SrHf(AsO4)2 (space group C2/m) was studied in r²SCAN, where its magnetic moment equals 0.00 μB/atom.

Re5Co (space group Cmmm) was studied in r²SCAN, where its magnetic moment equals 0.00 μB/atom.